1L phosphorene/PtTe2 was studied in r2SCAN+rVV10, where its unrelaxed work of adhesion equals 0.323 J m-2, its height of the monolayer above the substrate surface equals 3.423 Å, its contact work function equals 4.384 eV and its vacuum level shift on adding the 2D layer equals 0.120 eV.
Within r2SCAN+rVV10, 1L GaTe/Ti (11-20) (remark: the sheet didn't stay whole) is found to have an unrelaxed work of adhesion of 3.938 J m-2, a height of the monolayer above the substrate surface of 1.519 Å, a contact work function of 3.341 eV and a vacuum level shift on adding the 2D layer of 1.400 eV.
1L WSSe (S side down)/Sn (101) was studied in r2SCAN+rVV10, where its unrelaxed work of adhesion equals 0.359 J m-2, its height of the monolayer above the substrate surface equals 3.064 Å, its contact work function equals 4.392 eV and its vacuum level shift on adding the 2D layer equals -0.488 eV.
1L WSSe (S side down)/Ru (10-10) was studied in r2SCAN+rVV10, where its unrelaxed work of adhesion equals 1.484 J m-2, its height of the monolayer above the substrate surface equals 2.153 Å, its contact work function equals 4.844 eV and its vacuum level shift on adding the 2D layer equals -0.860 eV.
1L ZrNCl/NbS2 was studied in r2SCAN+rVV10, where its unrelaxed work of adhesion equals 0.242 J m-2, its height of the monolayer above the substrate surface equals 3.285 Å, its contact work function equals 6.284 eV and its vacuum level shift on adding the 2D layer equals -0.134 eV.
Within r2SCAN+rVV10, 1L SnSe/Ag (110) is found to have an unrelaxed work of adhesion of 0.972 J m-2, a height of the monolayer above the substrate surface of 2.294 Å, a contact work function of 4.217 eV and a vacuum level shift on adding the 2D layer of -0.228 eV.
monolayer SnS on HfTe2 was studied in r2SCAN+rVV10, where its unrelaxed work of adhesion equals 0.301 J m-2, its height of the monolayer above the substrate surface equals 3.371 Å, its contact work function equals 4.875 eV and its vacuum level shift on adding the 2D layer equals -0.112 eV.
Within r2SCAN+rVV10, 1L PtSe2/W (100) (remark: the sheet didn't stay whole) is found to have an unrelaxed work of adhesion of 5.021 J m-2, a height of the monolayer above the substrate surface of 1.814 Å, a contact work function of 4.223 eV and a vacuum level shift on adding the 2D layer of 0.782 eV.